MACE-MPA-0+D3(BJ) (machine-learned potential) gives orthorhombic Cd$_{3}$BeS$_{2}$Se$_{2}$ in #35 a formation energy of -0.7 eV/atom.